Calculated properties

PET-MAD-S 1.6 (machine-learned potential) gives shandite-type Ni3Sn2S2 (R-3m) (+3% biaxial strain in the (11-20) plane, other dimensions held) an energy relative to the unstrained cell of 14.49 meV/atom and a mean in-plane stress, positive in tension of 4.371 GPa. DFT-PBE predicts that HfZrSe4 (Pc) (+2% biaxial strain in the (010) plane) has an energy relative to the unstrained cell of 7.195 meV/atom and a mean in-plane stress, positive in tension of 2.531 GPa.